| Compound | System | Theory | Pt Hirshfeld charge [e] | Pt Hirshfeld spin population |
|---|---|---|---|---|
| gaseous Pt(CO)3(NMe3)⁻ | doublet, in loosely held pieces, anion of: tricarbonyl(trimethylamine)platinum | ωB97X-D3(BJ) | -0.01 | 0.17 |